DFT results

Within DFT-r2SCAN, Fe8Pt(1 0 0) surface in I4/mmm, #139 (8.6 Å thick film) is found to have a magnetization M of 2.58 μB per atom.